We ran GGA-PBEsol on cubic zinc peroxide ((001)-plane biaxial strain: -4.5%) and found that its lowest optical phonon frequency at Γ (imaginary shown as negative) is 101.7 cm⁻¹, its relative permittivity εr (electronic contribution, averaged over directions) is 4.229 and its polarization-averaged long-wavelength refractive index is 2.057. When ordered GaP₀.₈Sb₀.₂ in R3m, No. 160 is calculated with HSE, the average volume per atom is 22.0 Å^3/atom. We ran HSE06+D3(BJ) on SiSe₂F₅ in C2/m, No. 12 and found that its enthalpy of formation is -2.23 eV/atom. We ran r²SCAN on GaCuBeS₃ in Cm, No. 8 (remark: doubtful) and found that its directionally averaged hole effective mass (harmonic mean) is 1.166 mₑ.